Simulation summary

Within r2SCAN+rVV10, Fe3SiTe2 [P6_3/mmc] is found to have a magnetic moment of 1.1 μB/atom.
Within HSE, MoMgF6 [R-3] is found to have a magnetic moment of 0.2 μB/atom.